First-principles data

Q: What does vdW-DF-cx give for LaCuAuGe₂ [I4̄m2]?
A: The density of states N(E) averaged over approximately EF ± 0.2 eV is 0.265 states/eV per atom.

Task: estimate the HISS result for U₂PtC₂ [I4/mmm].
Answer: density of states N(E) averaged over approximately EF ± 0.2 eV 0.168 states/eV per atom, spin polarisation in the vicinity of the Fermi level 41.61 % and largest atomic spin magnetic moment 1.661 μB

Task: estimate the WC result for hexagonal titanium diboride (shear strain of +1.12% between the [11̄00] and [112̄0] directions).
Answer: density of states N(E) averaged over approximately EF ± 0.2 eV 0.135 states/eV per atom

Q: What does r2SCAN give for Ti5Cr3 [P4/mmm]?
A: The density of states N(E) averaged over approximately EF ± 0.2 eV is 1.538 states/eV per atom.